Calculated properties

reaction Ir(EtCp)(chd)* + H* → Ir(chd)* + EtCpH* on Ir(211) precovered with 5.5 H per nm², 1.82 nm² cell, EtCpH: 1-ethylcyclopentadiene, chd: 1,3-cyclohexadiene; r2SCAN+rVV10//rev-vdW-DF2 (remark: the same calculation in rev-vdW-DF2 missed its lab check on clean surfaces' barriers; the clean surface's cell may differ in width; the clean surface's value is doubtful); transition-state energy relative to that on the clean surface, both referenced to the gas phase: 1.37 eV
CH3CH(CH3)OH* → CH3C(CH3)OH* + H* step on the (0001) facet of Ru precovered with 0.6 p-cymene per nm², 1.59 nm² cell, cymene: p-cymene; r2SCAN+rVV10//rev-vdW-DF2 (remark: the same calculation in rev-vdW-DF2 missed its lab check on clean surfaces' barriers; the clean surface's cell may differ in width); transition-state energy relative to that on the clean surface, both referenced to the gas phase: 0.12 eV
elementary step SiH(CH3)3* → Si(CH3)3* + H* on N(CH3)2-covered Mo(110) with 4.5 preadsorbed N(CH3)2 per nm², simulation cell of 1.12 nm² in the surface plane; optB88-vdW//rev-vdW-DF2 (remark: the same calculation in rev-vdW-DF2 missed its lab check on clean surfaces' barriers; the layer rearranges into a higher form than its reference, and a lower one may exist; the clean surface's value is doubtful); transition-state energy relative to that on the clean surface, both referenced to the gas phase: 1.17 eV
reaction Rh(acac)(cod)* + H* → Rh(cod)* + Hacac* on Rh(111) precovered with 5.1 H per nm², 1.57 nm² cell, Hacac: acetylacetone (enol), acac: acetylacetonate, cod: 1,5-cyclooctadiene; rev-vdW-DF2 (remark: this method missed its lab check on clean surfaces' barriers; a lower path, on which other bonds change too, may exist; the clean surface's value is doubtful; the clean surface's cell may differ in width); transition-state energy relative to that on the clean surface, both referenced to the gas phase: -0.18 eV